Calculated properties

| Formula | Space group | System | Method | Result |
|---|---|---|---|---|
| LiMg5Sn5VN12(010) slab | Pc | - | DFT-r2SCAN | specific surface energy 1.6 J/m^2 |
| Sc7B8O3 | R-3m | spin-orbit: if heavy | phonons alone in r²SCAN, at 300 K | phonon-limited electrical resistivity at room temperature 27.68 μΩ-cm; electron MFP at room temperature (r²SCAN, incl. SOC correction if any) 8.0 nm |
| K3V5O14 | P-1 | - | DFT-HSE06 | computed Eg 3.7 eV |
| TlBiO2 | P2/c | - | Meep, on r²SCAN with the gap of HSE06 | wire-grid polarizer extinction ratio at 248 nm 43.0 dB; WGP transmittance at 248 nm 43 % |